| Formula | Symmetry | Case | Method | Mean Ga 2p3/2 binding energy with a core hole [eV] | Range of the Ga 2p3/2 binding energies over the sites [eV] |
|---|---|---|---|---|---|
| GaSe | P6̄m2, no. 187 | element: Ga | r2SCAN, with a core hole | 1117.2 | 0.02 |